Q: What does HISS give for a Si vacancy with added 3 H near the interface of pseudomorphic Si0.75Ge0.25 on Si(001) (z = 3.4 Å into Si, with z = 0 at interface 1) (remark: one site in one model; shallow levels aren't counted)?
A: The stable charge with the Fermi level at the VBM of Si0.75Ge0.25 is 0.00 e and the stable charge with the Fermi level at the CBM of Si0.75Ge0.25 is -1 e.

Task: estimate the HSE06 result for a near-interface Si vacancy in SiO2/Si0.75Ge0.25(001) with the Si0.75Ge0.25 strained to match Si (5.0 Å from interface 1 on the Si0.75Ge0.25 side, at a site with 1 Ge and 3 Si nearest neighbours) (remark: one site in one model; shallow levels aren't counted; a nearby site is lower; a lower state of another sort isn't counted).
Answer: stable charge with the Fermi level at the VBM of Si0.75Ge0.25 1 e and stable charge with the Fermi level at the CBM of Si0.75Ge0.25 -2 e